Calculated properties

Nb<sub>2</sub>WMo<sub>4</sub> (Fmm2) by DFT (PBEsol) → DOS within ~0.2 eV of E<sub>F</sub> 0.547 states/eV per atom
tetragonal CoK5SeO2 (P4/mmm) by HSE06 hybrid DFT → theoretical bandgap energy 2.20 eV